DFT results

| compound | symmetry | method | cell volume per atom [Å3/atom] |
|---|---|---|---|
| Ti2Pt9Sn | P4/mmm | r²SCAN | 15.5 |